First-principles data

Formula, Symmetry, Method, Reflectivity at 450 nm [%], Reflectivity at 550 nm [%], Reflectivity at 633 nm [%], Reflectivity at 650 nm [%]
Y₂Bi, "I4/mmm, #139", r2SCAN+rVV10, 41, 35, 35, 35
Sm2Pt3Ge5, Ibam, DFT-r2SCAN, 50, 48, 53, 54
cubic Laves phase YbPt₂, -, DFT-r2SCAN, 49, 53, 54, 55
Y3In2Al, Cmmm, DFT-r2SCAN, 63, 60, 61, 61
Ti₄NiRu, "P4/mmm, #123", DFT-r2SCAN, 54, 57, 57, 57
TaW₁₄Mo, "Cmmm, #65", DFT-r2SCAN, 52, 55, 56, 57
NbMn₃B₂, "P6/mmm, #191", DFT-r2SCAN, 51, 50, 57, 57
CaPd3, R-3m, DFT-r2SCAN, 51, 60, 63, 63
Hf₂VZn, "P4/mmm, #123", DFT-r2SCAN, 48, 49, 51, 50
Mg₄Pd₅Ga, "P4/mmm, #123", DFT-r2SCAN, 46, 62, 71, 72
TiNbSnC, "P3̄m1, #164", DFT-r2SCAN, 45, 44, 47, 48
1T-VSeS, -, r2SCAN+rVV10, 33, 45, 47, 46